First-principles data

TmHO (Pnma, orthorhombic) | rev-vdW-DF2 | average volume per atom: 11.8 Å³/atom
hP12-tungsten diboride | r2SCAN (remark: with spin-orbit coupling) | energy above the lowest-energy combination of other phases: 49 meV per atom
ordered K0.5Li0.5YGeS3 (P-1, triclinic) | r2SCAN+rVV10 | area-weighted mean surface energy from the Wulff construction: 0.42 J/m^2 | Wulff area ratio A_{hkl}/A_total for the dominant form: 33 % | flatness of the Wulff construction: 1.82 | elongation of the Wulff polyhedron: 1.05 | sphericity of the Wulff shape: 0.86 | formation energy E_f of 5 nm NPs: -1.388 eV atom⁻¹
Nb6Ni16Ge3As4 (I4/mmm), (101) surface, no spin | r2SCAN | surface formation energy: 1.74 J/m^2
Cd2InO5B(201) slab (Pbam, orthorhombic) | r2SCAN (remark: may be polar) | surface formation energy: 0.97 J/m^2
MnPt12Sn3 (P4/mmm) | r2SCAN | ΔEf: -0.42 eV atom⁻¹
Zr2Si (dizirconium silicide) (I4/mcm, tetragonal), (110) facet | r2SCAN | surface formation energy: 2.32 J/m^2
Hf8MgN8Cl8 (R-3, rhombohedral) | r2SCAN | ρ: 6.35 g/cc | energy above the lowest-energy combination of other phases: 306 meV per atom | cohesive energy: 5.85 eV atom⁻¹ | DOS at the Fermi level: 0.40 per eV per atom